DFT (r2SCAN) gives Mg_In–Si_In in InP (charge 0, atom: Mg with 4 P at 2.49 to 2.58 Å, part of the defect) a Bader charge of Mg (ground state) of 1.55 e.